Computed values

compound  symmetry  case  functional  lowest q = 0 optical phonon frequency ν_opt (minus sign if imaginary) [1/cm]
InGa3AsSb3  Cm  at 1.5 GPa  r2SCAN  41.36